First-principles data

Compound & Symmetry & Functional & Formation energy [eV/atom] \\
\hline
CoPt7N16 & R-3 & r2SCANh & 0.4 \\